formula & theory & remark & 0 K thermochemical threshold energy [eV] \\
\hline
gas-phase ion-pair formation e⁻ + GaMe3(AsH3) → GaMe2(AsH3)⁺ + CH3⁻ + e⁻ & B2GP-PLYP-D3(BJ)//ωB97X-D3(BJ) & not checked against measurements & 8.47 \\
gas-phase dissociative ionization e⁻ + InMe(tBu) → InMe + tBu⁺ + 2 e⁻ & ωB97M-V//ωB97X-D3(BJ) & not checked against measurements & 7.26 \\
gas-phase dissociative electron attachment e⁻ + MoCp(CO)2(NO) → MoCp(CO)2 + NO⁻ & r2SCAN-D4//ωB97X-D3(BJ) & not checked against measurements & 3.49 \\
gas-phase negative-ion formation process CoS + e⁻ → S⁻ + Co & CCSD(T)//ωB97X-D3(BJ) & not checked against measurements & 1.79 \\
electron-impact ion-pair formation from gas-phase Se(SH) giving Se⁺ + SH⁻ & CCSD(T)//ωB97X-D3(BJ) & not checked against measurements & 9.94 \\
H₂O⁺ + Al⁻ ion-pair channel in gas-phase electron–Al(OH₂) collisions & ωB97M-V//ωB97X-D3(BJ) & not checked against measurements; a structure keeps a stray imaginary mode; the neutral has a lower form & 12.47 \\
dissociative ionization of gas-phase CFClBrI by electron impact to give CClBrI⁺ + F + 2e⁻ & CCSD(T)//ωB97X-D3(BJ) & - & 12.11 \\
gas-phase reaction e + TiS → Ti⁺ + S + 2e & B2GP-PLYP-D3(BJ)//ωB97X-D3(BJ) & not checked against measurements & 11.33 \\
dissociative ionization of gas-phase WOCl by electron impact to give WO⁺ + Cl + 2e⁻ & CCSD(T)//ωB97X-D3(BJ) & not checked against measurements; some of this molecule's thresholds have a large triples correction & 12.32 \\
gas-phase dissociative electron attachment e⁻ + AuMe(PH3) → AuMe⁻ + PH3 & r2SCAN-D4//ωB97X-D3(BJ) & not checked against measurements & 0.85 \\
F⁻ formation from gaseous SiF₃(SH) by electron-induced ion-pair dissociation, leaving SiF₂(SH)⁺ & ωB97M-V//ωB97X-D3(BJ) & not checked against measurements & 11.33 \\
gas-phase dissociative ionization e⁻ + Nb(NtBu)F3 → NbF3⁺ + NtBu + 2 e⁻ & PBE0-D3(BJ)//ωB97X-D3(BJ) & not checked against measurements & 13.86 \\
the gas-phase dissociative electron attachment e⁻ + IrI2 → IrI + I⁻ & CCSD(T)//ωB97X-D3(BJ) & not checked against measurements & -0.17 \\
process e⁻ + AlH(OH) → AlH + OH⁻ (dissociative attachment, gas phase) & CCSD(T)//ωB97X-D3(BJ) & not checked against measurements & 2.24 \\
gas-phase ion-pair formation e⁻ + SiF3(SMe) → SiF2(SMe)⁺ + F⁻ + e⁻ & CCSD(T)//ωB97X-D3(BJ) & not checked against measurements & 11.09 \\
dissociative ionization of gas-phase GaHI by electron impact to give GaH⁺ + I + 2e⁻ & CCSD(T)//ωB97X-D3(BJ) & not checked against measurements & 10.10 \\